DFT results

Within optB88-vdW, wurtzite SnC in P6_3mc, no. 186 ((0001)-plane biaxial strain: +1.5%) is found to have a mean electron effective mass of 0.05 m_e.
Pb2SSe in R-3m, no. 166 was studied in DFT (LDA) (remark: doubtful: it includes the strain energy of another functional's geometry), where its energy relative to the R3m structure equals -298.6 meV/atom.